Simulation summary

| compound | symmetry | system | theory | remark | result | observed |
|---|---|---|---|---|---|---|
| cubic indium oxide | - | calcium replacing indium, charge +1, spin 1, on the In site with 6 O at a mean 2.18 Å, about Ci symmetry, nucleus: In with 6 O at 2.12 to 2.32 Å, 4.81 Å from the atom with the most spin, mean of 2 alike | hybrid DFT (HSE06) | a lower, rearranged state exists; the isotropic part lacks core polarization | smallest-magnitude principal component of the indium-115 hyperfine interaction -28.4 MHz; principal ¹¹⁵In hyperfine coupling constant of intermediate magnitude -30.4 MHz; largest-magnitude principal value of the ¹¹⁵In hyperfine tensor -30.6 MHz | - |
| Pd3As | I-4 | - | DFT (r2SCAN) | - | unit cell dimension a 10.060 Å; cell parameter along the c axis 4.840 Å | a = 9.974, c = 4.822 Å (Fe3P type, powder X-ray diffraction) |
| L12 Rh3Zr | - | structure optimized with r2SCAN | LAK | - | Sharvin conductance per unit area through the (001) plane 0.971 ×10¹⁵ S/m²; Sharvin conductance per unit area through the (110) plane 1.00 ×10¹⁵ S/m²; Sharvin conductance per unit area through the (111) plane 1.04 ×10¹⁵ S/m² | - |
| monoclinic ZrO2 | P21/c | Sc on Zr's site next to interstitial H, charge 0, C1 symmetry | HSE06 at r2SCAN's lattice | - | H–O bond length at the defect 0.979 Å; H...O separation between the hydrogen of the defect and the closest acceptor it points towards 1.842 Å | - |